First-principles data

Q: What does LAK on r²SCAN geometries give for a Ga atom (bonded to 4 O; 2.93 Å from the defect) at an O vacancy holding two H (charge 0; as two H on metals; the missing O was bonded to 4 In; nearest metals In at 2.2 Å, In at 2.2 Å, In at 2.3 Å, In at 2.4 Å and Ga at 3.7 Å) in In-Ga-O in the amorphous phase (In:Ga at. ratio 2:1) (remark: such values missed their lab check; a learned potential made the glass)?
A: The quadrupole interaction constant C_Q of the ⁷¹Ga nucleus is 21.4 MHz.